| Formula | Space group | Case | Functional | E_step(unrelaxed) − E_step(relaxed) per step period [meV] | Number of extra broken bonds per step period relative to the terraces (2.53 Å cutoff) | Unit cell length along the step edge [Å] | Height of the surface step [Å] |
|---|---|---|---|---|---|---|---|
| TiN | Fm-3m | A step (close-packed, with a square microfacet) on the Ti-ended (111) surface, unreconstructed, one layer high, from the vicinal (112) surface with terraces 6.9 Å wide, lowest-energy edge termination in PBEsol at midway chemical potentials, whose least coordinated atom is N with 3 neighbours, with 1.3 more N atoms per period than the crystal and its terraces would have | PBEsol | 1063 | 0.00 | 2.98 | 2.43 |